{"formula": "elementary step CH₂* → CH* + H* on the Al/Cu-terminated η2-CuAl(001) surface, with cell axes ordered b < c < a", "xc": "rev-vdW-DF2", "breaking C-H bond distance at the TS [Å]": 1.79, "TS imaginary mode frequency with a frozen slab (absolute value) [1/cm]": 848, "net adsorbate charge at the transition state from Bader analysis [e]": -1.58, "ZPE difference between transition state and initial state [eV]": -0.15}
{"formula": "fluorine-terminated m-HfO₂(1̄11) with a F surface density of 18.3 nm⁻²", "case": "ligand transfer F* + Si(CH3)3(NMe2) → NMe2* + SiF(CH3)3, which hands NMe2 to a top Hf atom (originally bonded to 5 F and 3 O), periodic surface cell, 1.31 nm² in area", "xc": "r2SCAN+rVV10", "remark": "the starting site has a lower form; the surface is metastable, as it has a lower form", "Bader charge on the reacting Hf atom in the transition state [e]": 2.79, "Bader charge on the reacting F atom in the transition state [e]": -0.82, "Bader charge on the reacting Si atom in the transition state [e]": 2.95, "Bader charge on the reacting N atom in the transition state [e]": -1.28}